Cd4ZnS4Te(010) slab [Imm2], 8.3 Å film | HSE | electron affinity: 3.8 eV
LaCoGe2 [Cmcm] | HISS | density of states within about 0.2 eV of the Fermi level: 0.359 states/eV per atom
PtPbAsO6 [P312], neutral interstitial Pt, 27-atom cell, from the pure elements | r2SCAN+rVV10 | defect formation energy: 2.5 eV
Ca2BeN2 [I4/mmm], N-site O, 1 in 10 | SCAN+rVV10 | substitution energy: -2.4 eV
FeCo3Ge(001) slab [Cmcm], 5.9 Å film | r²SCAN | mean distance to the nearest neighbour: 2.402 Å | distance between the film's outermost nuclei: 4.296 Å | shortest distance between two atoms: 2.346 Å
Ba3SSe2 [P-3m1], S-site Br, 1 in 4 | r²SCAN | lattice constant a: 4.660 Å | lattice constant c: 11.36 Å | mean distance from the doped site to its 6 nearest neighbours: 3.372 Å | change in volume per atom: 0.459 %
Ba2As(110) slab [Fm-3m], 13.6 Å film | HSE | calculated band gap: 0.0 eV
Ga7P2As5 [Cm], neutral As-site vacancy (site 5 of 5), 28-atom cell, from the pure elements | r2SCAN+rVV10 | defect formation energy: 3.8 eV
Sr2PdZn(11-20) slab [R3m], 8.8 Å film | r²SCAN | surface energy: 0.6 J/m2
AuSn2 [C2/c], (001) surface, 8.6 Å film | r2SCAN+SOC | density of states within about 0.2 eV of the Fermi level: 0.501 states/eV per atom
La3Co3Bi [P63/m] | GGA-PBEsol | volume: 24 Å³/atom
SrMoN3 [P1], N-site Se (site 4 of 6), 1 in 18 | r²SCAN | lattice constant a: 3.723 Å | lattice constant b: 6.308 Å | lattice constant c: 6.701 Å | mean distance from the doped site to its nearest neighbour: 2.535 Å | change in volume per atom: 3.369 %
AgAl3 [Pmmn] | HSE | density of states within about 0.2 eV of the Fermi level: 0.226 states/eV per atom
CaNi4Si2(001) slab [P4_2/mnm], 9.0 Å film | WC | density of states within about 0.2 eV of the Fermi level: 0.700 states/eV per atom
Ti3Mn4Cr [Im-3m] | optB88-vdW (remark: doubtful: it includes the strain energy of another functional's geometry) | energy of mixing from Ti3Cr5 and Ti3Mn5 in the Im-3m structure: -81.52 meV/atom
Au9AgIn2 [P4/mmm], neutral Ag-on-Au antisite (site 3 of 4), 24-atom cell, from the pure elements | GGA-PBEsol | defect formation energy: 0.0 eV
YIrZn [Cmcm], Pd substituting for Ir, 1 in 12 | GGA-PBEsol | density of states within about 0.4 eV of the Fermi level: 0.489 states/eV per atom
Ba2UMnS2O4 [I4/mmm] | PBEsol+SOC (remark: doubtful: the cell and its end members may not have kept one structure) | energy of mixing from Ba2UMnO6 and Ba2UMnS6 in the Fm-3m structure: 62.21 meV/atom
In2Al2PSb3 [Pm], neutral Al-on-P antisite defect, 32-atom cell, from the pure elements | HSE (remark: doubtful: it includes the strain energy of another functional's geometry) | defect formation energy: 2.2 eV
Rb2CdSbH [P21/m], (010) surface, 9.4 Å film | GGA-PBEsol | calculated band gap: 1.1 eV
Sr4RuFe3O12 [P4/mmm], neutral interstitial B atom, 40-atom cell, from the pure elements | MS1 (remark: doubtful: it includes the strain energy of another functional's geometry) | defect formation energy: 0.3 eV
BaCaIr2N2 [P-4m2], neutral interstitial N, 24-atom cell, from the pure elements | r2SCAN+SOC (remark: doubtful: it includes the strain energy of another functional's geometry) | defect formation energy: 1.1 eV
Ir2AuSi2(101) slab [I4/mmm], 3.5 Å film | BEEF-vdW (remark: doubtful) | density of states within about 0.2 eV of the Fermi level: 0.316 states/eV per atom
Ti6C2O(001) slab [P4_2/mnm], 4.6 Å film | r2SCAN+D3(BJ)-ATM | surface energy: 3.5 J/m2